Formula, Case, Functional, Remark, Result
an adlayer of CH3O on Si-terminated C49-TiSi2(021) (axes a < c < b), 1.36 nm² cell, r2SCAN+rVV10//rev-vdW-DF2, "not checked against measurements; the surface itself rearranges; may be far too high, as forms that rebuild the surface were set aside", "mean formation energy per adsorbate at 12.5 per nm², referenced to CH4(g), H2O(g) and H2(g) 0.51 eV"
atomic nitrogen adsorbed as a layer on Ru(10-15), periodic surface cell of 1.35 square nanometres, RPBE//rev-vdW-DF2, -, "ΔE_f per adsorbate at 0.7 nm^-2 vs. N2(g), mean -0.73 eV; ΔE_f per adsorbate at 3.0 nm^-2 vs. N2(g), mean -0.55 eV; ΔE_f per adsorbate at 5.9 nm^-2 vs. N2(g), mean -0.37 eV; ΔE_f per adsorbate at 8.9 nm^-2 vs. N2(g), mean -0.11 eV; ΔE_f per adsorbate at 11.8 nm^-2 vs. N2(g), mean 0.15 eV"